Computed values

1. monoclinic HfO2, H interstitial adjacent to an In-on-Hf substitution, charge -1, spin 1/2, about C1 symmetry, nucleus: Hf with 7 O at 2.10 to 2.24 Å and 1 H at 2.38 Å, with the most spin: DD-PBE0 on HSE06 geometries (remark: this charge is never the stable one) Voronoi spin population of the atom 0.296 electrons
2. 4H-SiC (P63mc), Ir on Si's site, 4H polytype, charge -2, spin 3/2, on the hexagonal site of Si, about C3v symmetry, nucleus: Ir with 4 C at 2.06 to 2.08 Å, part of the defect and with the most spin: DD-PBE0 on HSE06 geometries Voronoi spin population of the atom 1.203 electrons